formula, case, theory, remark, thermochemical threshold energy at 0 K [eV]
gas-phase dissociative ionization e⁻ + ZrH(NHMe)3 → Zr(NHMe)3 + H⁺ + 2 e⁻, -, PBE0-D3(BJ)//ωB97X-D3(BJ), not checked against measurements, 16.64
the gas-phase ion-pair formation e⁻ + WF5(NEtMe) → WF4(NEtMe)⁺ + F⁻ + e⁻, -, r2SCAN-D4//ωB97X-D3(BJ), not checked against measurements, 8.91
the gas-phase dissociative electron attachment e⁻ + ScCl2I → ScClI⁻ + Cl, -, r2SCAN-D4//ωB97X-D3(BJ), not checked against measurements, 3.68
formation of the HfF(NH3)⁺/F⁻ ion pair in electron collisions with free HfF2(NH3) molecules, -, CCSD(T)//ωB97X-D3(BJ), not checked against measurements; the spin-orbit correction may lower a closed shell slightly too much, 9.43
gas-phase ion-pair formation e⁻ + MoO2(acac) → MoO(acac)⁺ + O⁻ + e⁻, acac: acetylacetonato, B2GP-PLYP-D3(BJ)//ωB97X-D3(BJ), not checked against measurements, 11.76
electron-impact cracking of CF3CH2CHF2 gas to CF3CH2CHF⁺ + F + 2e⁻, "parent molecule: 1,1,1,3,3-pentafluoropropane", r2SCAN-D4//ωB97X-D3(BJ), -, 13.49
gas-phase dissociative ionization e⁻ + MoCpH → MoCp + H⁺ + 2 e⁻, -, r2SCAN-D4//ωB97X-D3(BJ), not checked against measurements; a ground state's spin is unsure, 16.59
gas-phase dissociative electron attachment e⁻ + AlMe2Ph → AlMe2⁻ + Ph, -, B2GP-PLYP-D3(BJ)//ωB97X-D3(BJ), not checked against measurements, 3.25
"dissociative (e,2e) ionization of gas-phase GaBr3(C2H4) to C2H4⁺ and neutral GaBr3", -, ωB97M-V//ωB97X-D3(BJ), not checked against measurements, 10.64
gas-phase dissociative ionization e⁻ + ZnMe(CH2Ph) → Zn(CH2Ph) + CH3⁺ + 2 e⁻, -, B2GP-PLYP-D3(BJ)//ωB97X-D3(BJ), not checked against measurements, 12.76
WF5 + H⁺ + 2e⁻ channel in the electron ionization of gas-phase WHF5, -, r2SCAN-D4//ωB97X-D3(BJ), not checked against measurements, 15.84
gas-phase ion-pair formation e⁻ + Sn(OEt) → Sn⁻ + OEt⁺ (rearranged) + e⁻, -, r2SCAN-D4//ωB97X-D3(BJ), not checked against measurements, 8.12
the gas-phase dissociative electron attachment e⁻ + B(SH)3 → B(SH)2 + SH⁻, -, ωB97M-V//ωB97X-D3(BJ), not checked against measurements, 2.08
gas-phase dissociative electron attachment e⁻ + AlMe(OAc) → AlMe + OAc⁻, -, r2SCAN-D4//ωB97X-D3(BJ), not checked against measurements, 1.33
IrI2 + O⁺ + 2e⁻ channel in the electron ionization of gas-phase IrOI2, -, PBE0-D3(BJ)//ωB97X-D3(BJ), not checked against measurements, 18.17
the gas-phase dissociative ionization e⁻ + GaCl2(dmp) → GaCl(dmp) + Cl⁺ + 2 e⁻, dmp: 3-dimethylaminopropyl, ωB97M-V//ωB97X-D3(BJ), not checked against measurements, 17.68
gas-phase ion-pair formation e⁻ + SiCpH → SiH⁺ + Cp⁻ + e⁻, -, r2SCAN-D4//ωB97X-D3(BJ), not checked against measurements, 9.53
the gas-phase ion-pair formation e⁻ + SiPhF2 → SiF2⁻ + Ph⁺ + e⁻, -, B2GP-PLYP-D3(BJ)//ωB97X-D3(BJ), not checked against measurements, 10.17
gas-phase ion-pair formation e⁻ + GaMe(iPr) → Ga(iPr)⁺ + CH3⁻ + e⁻, -, r2SCAN-D4//ωB97X-D3(BJ), not checked against measurements, 8.51
the gas-phase ion-pair formation e⁻ + C5Me5H → C10H15⁺ (SMILES [CH2]C1=C(C)C(C)C(C)=C1C) + H⁻ + e⁻, parent molecule: pentamethylcyclopentadiene, B2GP-PLYP-D3(BJ)//ωB97X-D3(BJ), not checked against measurements, 9.67
POF + F⁺ + 2e⁻ channel in the electron ionization of gas-phase POF2, -, CCSD(T)//ωB97X-D3(BJ), not checked against measurements, 20.49
gas-phase dissociative ionization e⁻ + ZrCp(OH)3 → ZrCp(OH)2⁺ + OH + 2 e⁻, -, ωB97M-V//ωB97X-D3(BJ), not checked against measurements, 10.95
gas-phase dissociative ionization e⁻ + Al(iPr) → Al + iPr⁺ + 2 e⁻, -, ωB97M-V//ωB97X-D3(BJ), not checked against measurements, 9.85
electron-impact cracking of CH2FI gas to CH2I⁺ + F + 2e⁻, -, ωB97M-V//ωB97X-D3(BJ), -, 12.99
gas-phase dissociative ionization e⁻ + CF2CFCF2 → CF2=C=CF2 + F⁺ + 2 e⁻, parent molecule: pentafluoroallyl radical, ωB97M-V//ωB97X-D3(BJ), not checked against measurements, 20.17
"electron-induced fragmentation of gas-phase InI into I⁺, a neutral indium atom and 2 outgoing electrons", -, ωB97M-V//ωB97X-D3(BJ), not checked against measurements, 13.44
the gas-phase dissociative electron attachment e⁻ + Si(NMe2)4 → Si(NMe2)3 + NMe2⁻, -, PBE0-D3(BJ)//ωB97X-D3(BJ), not checked against measurements, 3.59
gas-phase dissociative ionization e⁻ + YCl2(SMe) → YCl2 + SMe⁺ + 2 e⁻, -, B2GP-PLYP-D3(BJ)//ωB97X-D3(BJ), not checked against measurements, 12.85
the gas-phase ion-pair formation e⁻ + NHiPr → MeCH=NH⁺ + CH3⁻ + e⁻, parent molecule: isopropylaminyl radical, CCSD(T)//ωB97X-D3(BJ), not checked against measurements, 10.10
gas-phase dissociative ionization e⁻ + GaMe(tBu) → Ga(tBu) + CH3⁺ + 2 e⁻, -, PBE0-D3(BJ)//ωB97X-D3(BJ), not checked against measurements, 11.50
the gas-phase dissociative electron attachment e⁻ + MoCp2Cl → MoCpCl + Cp⁻, -, r2SCAN-D4//ωB97X-D3(BJ), not checked against measurements, 1.73
gas-phase dissociative electron attachment e⁻ + ZrCp(NH2)2 → Zr(NH2)2 + Cp⁻, -, r2SCAN-D4//ωB97X-D3(BJ), not checked against measurements; a ground state's spin is unsure, 2.74